First-principles data

CuAl (space group Pm-3m), +2.4% (001) biaxial strain by LDA (remark: doubtful) => energy relative to the unstrained structure -6.421 meV/atom
CZTS (space group I-42m), uniaxial strain ε = +2.25% along [100] by r²SCAN+D3(BJ)-ATM => energy relative to the unstrained structure 1.630 meV/atom, stress along the uniaxial loading direction (positive for tension) 1.216 GPa
LaAlTe2 (space group Pm), uniaxially strained by -3.6% along [001], zero transverse strain by LDA => energy relative to the unstrained structure 15.21 meV/atom, stress along the uniaxial loading direction (positive for tension) -5.082 GPa
GeZr2S3Se3 (space group P3m1), +1.5% biaxial strain in the (10-10) plane, other dimensions held by r²SCAN+rVV10 => energy relative to the unstrained structure 2.782 meV/atom, average of the two in-plane principal stresses (tension taken as positive) 1.228 GPa
SnSi4Ge2C (space group Cm), -1.5% biaxial strain in the (001) plane by PBEsol (remark: doubtful) => energy relative to the unstrained structure 3.651 meV/atom
SnPbGe4S2Te4 (space group Cm), +3% (001) biaxial strain by r2SCAN => energy relative to the unstrained structure 6.798 meV/atom, average of the two in-plane principal stresses (tension taken as positive) 1.254 GPa
FrK4Br5 (space group Immm), +3.6% uniaxial strain along [010], other dimensions held by r2SCAN => energy relative to the unstrained structure 4.501 meV/atom, stress along the uniaxial loading direction (positive for tension) 0.926 GPa
Ag2HgGeS2Te2 (space group C2), uniaxial strain ε = -4.5% along [010] by r2SCAN => energy relative to the unstrained structure 3.875 meV/atom, stress along the uniaxial loading direction (positive for tension) -0.949 GPa
B8 magnesium telluride, (0001) biaxial strain, ε_∥ = +1.5%, ε_⊥ = 0 by r2SCAN => energy relative to the unstrained structure 4.405 meV/atom, average of the two in-plane principal stresses (tension taken as positive) 1.729 GPa
ordered Hg0.4Zn0.6S0.2Se0.8 (space group R3m), (11-20) biaxial strain, ε_∥ = +3.6%, ε_⊥ = 0 by PET-OMAD-S (machine-learned potential) => energy relative to the unstrained structure 24.74 meV/atom, average of the two in-plane principal stresses (tension taken as positive) 4.218 GPa
Nb2W5 (space group R-3m), +1% biaxial strain in the (0001) plane, other dimensions held by PET-MAD-S 1.6 (machine-learned potential) => energy relative to the unstrained structure 4.671 meV/atom, average of the two in-plane principal stresses (tension taken as positive) 4.449 GPa
zirconium trisulfide (space group P2_1/m), (001) biaxial strain, ε_∥ = -3.6%, ε_⊥ = 0 by GFN1-xTB (tight binding) (remark: doubtful: it relaxed to a cell whose proportions differ from the given one's by over 8%) => energy relative to the unstrained structure 25.62 meV/atom, average of the two in-plane principal stresses (tension taken as positive) -6.675 GPa
ZnAsS3 (space group C2/m), +1.5% biaxial strain in the (001) plane, other dimensions held by PBEsol+D3(BJ) => energy relative to the unstrained structure 3.826 meV/atom, average of the two in-plane principal stresses (tension taken as positive) 2.244 GPa
BaSn2O3 (space group C2/c), sheared by +0.75% between the [001] and [010] axes by PBEsol => energy relative to the unstrained structure 0.065 meV/atom, shear stress 0.140 GPa
AlRhF6 (space group R-3), uniaxial strain ε = +1.5% along [1-100] by r2SCAN => energy relative to the unstrained structure 0.548 meV/atom, stress along the uniaxial loading direction (positive for tension) 1.039 GPa
ordered Cd0.2Zn0.8Se0.4Te0.6 (space group R3m), uniaxial strain ε = -1% along [1-100] by r2SCAN => energy relative to the unstrained structure 0.526 meV/atom, stress along the uniaxial loading direction (positive for tension) -0.618 GPa
2H-SiC (space group P63mc), -4.5% uniaxial strain along [0001], other dimensions held by GFN1-xTB (tight binding) => energy relative to the unstrained structure 35.72 meV/atom, stress along the uniaxial loading direction (positive for tension) -23.08 GPa
NaLiCdO2 (space group P3m1), +3% (11-20) biaxial strain by MACE-MPA-0 (machine-learned potential) => energy relative to the unstrained structure 7.355 meV/atom, average of the two in-plane principal stresses (tension taken as positive) 2.843 GPa
zinc-blende magnesium selenide (space group F-43m), +1.2% (001) biaxial strain by r2SCAN => energy relative to the unstrained structure 1.064 meV/atom, average of the two in-plane principal stresses (tension taken as positive) 0.545 GPa
SiGe (space group P21), -2% uniaxial strain along [100] by PBEsol => energy relative to the unstrained structure 4.160 meV/atom, stress along the uniaxial loading direction (positive for tension) -3.536 GPa
WMo2Se2Te4 (space group P3m1), (0001) biaxial strain, ε_∥ = +2%, ε_⊥ = 0 by rVV10 => energy relative to the unstrained structure 9.667 meV/atom, average of the two in-plane principal stresses (tension taken as positive) 2.928 GPa
Cs2AgRhCl6 (space group P-3m1), -1% (10-10) biaxial strain by PBEsol => energy relative to the unstrained structure 0.424 meV/atom, average of the two in-plane principal stresses (tension taken as positive) -0.236 GPa
Ga2AlPAs2 (space group I-4m2), +1.6% (001) biaxial strain by BEEF-vdW => energy relative to the unstrained structure 3.851 meV/atom, average of the two in-plane principal stresses (tension taken as positive) 1.726 GPa
TiSi4TaC6 (space group P3m1), -1.2% (10-10) biaxial strain by PET-OMAD-S (machine-learned potential) => energy relative to the unstrained structure 4.396 meV/atom, average of the two in-plane principal stresses (tension taken as positive) -5.292 GPa
VGa (space group Cmcm), +1.5% biaxial strain in the (001) plane, other dimensions held by CHGNet 0.3.0 (machine-learned potential) => energy relative to the unstrained structure 5.060 meV/atom, average of the two in-plane principal stresses (tension taken as positive) 3.693 GPa
wurtzite boron phosphide, +1.5% (10-10) biaxial strain by PBEsol+D3(BJ) => energy relative to the unstrained structure 7.124 meV/atom, average of the two in-plane principal stresses (tension taken as positive) 6.449 GPa
ilmenite-type zinc metagermanate (space group R-3), +1.5% (11-20) biaxial strain by r2SCAN => energy relative to the unstrained structure 4.398 meV/atom, average of the two in-plane principal stresses (tension taken as positive) 4.603 GPa
molybdenum diarsenide (space group C2/m), uniaxially strained by +4.5% along [001], zero transverse strain by MACE-MPA-0 (machine-learned potential) => energy relative to the unstrained structure 27.53 meV/atom, stress along the uniaxial loading direction (positive for tension) 10.83 GPa
VPd2 (space group Immm), uniaxially strained by -2.4% along [001], zero transverse strain by MEAM (force field) => energy relative to the unstrained structure 9.606 meV/atom, stress along the uniaxial loading direction (positive for tension) -9.322 GPa
Ag2SiS3 (space group Cc), -1% uniaxial strain along [010] by MS0 => energy relative to the unstrained structure 0.463 meV/atom, stress along the uniaxial loading direction (positive for tension) -0.636 GPa
rock-salt magnesium oxide, +3.6% (110) biaxial strain by vdW-DF-cx => energy relative to the unstrained structure 26.67 meV/atom, average of the two in-plane principal stresses (tension taken as positive) 11.64 GPa
9R-BaRuO3 (space group R-3m), +1.6% uniaxial strain along [0001], other dimensions held by PET-MAD-S 1.6 (machine-learned potential) => energy relative to the unstrained structure 2.300 meV/atom, stress along the uniaxial loading direction (positive for tension) 3.290 GPa